Computed values

EuFe2PAs (space group I4mm) / WC / highest spin moment of any atom 6.613 μ_B
Mn2PCl (space group R-3m, #166), at 4.5 GPa / PBE+U / highest spin moment of any atom 4.268 μ_B
SrV6O16 (space group Amm2, #38) / PBE+U / highest spin moment of any atom 0.000 μ_B
MnB2ZrO6 (space group R-3, #148) / PBEsol / highest spin moment of any atom 4.400 μ_B